DFT results

potassium thulium copper selenide (KTm2Cu3Se5) [Cmcm], v_K×, K-rich by r2SCAN meta-GGA → E_form 2.7 eV